DFT results

Q: What does r²SCAN give for hexagonal manganese cobalt silicide (Mn₂Co₃Si) (P6₃/mmc)?
A: The largest atomic moment is 3.73 μB, the magnetisation is 1.99 T, the size of the spin polarisation at Fermi level is 48 % and the lead of parallel spins over the best other order is 53 meV per magnetic atom.